DFT results

According to PBE0-D3(BJ)/SMD//B3LYP-D4, hydrolytic cleavage of the cadmium–tellurium bond of the CdTe model compound Cd(OH)(H2O)2-TeH by H2O in an aqueous medium (3 further explicit waters, in pure water, hydrolysis) (remark: this method missed its lab check; the metal has fewer neighbors than in many solids, so may react far more easily than its film; the metal may hold too few waters; ωB97M-V's barriers on metals are below measured ones) has a free energy of activation ΔG_act (25 °C, max. rise from reactants or any prior minimum) of 67.6 kJ mol⁻¹ and a common logarithm of the transition-state theory (TST) rate per bond per second in pure water at 25 °C of 1.0.

At the ωB97M-V/C-PCM//B3LYP-D4 level, the aqueous cleavage of the Si-O bond of Si(OH)2-O in the ring Si(OH)2O(SiH2O)4 (a cluster model of SiO2) by OH⁻ with N(CH3)4⁺ (3 further explicit waters, etchant at 1 mol/L, its parts already together, associative path) (remark: this method missed its lab check) shows a free energy of activation ΔG_act (25 °C, max. rise from reactants or any prior minimum) of 51.7 kJ mol⁻¹ and a log10 of the pseudo-first-order Eyring rate constant per bond in s⁻¹ at 25 °C and 1 mol/L preassociated etchant of 3.7.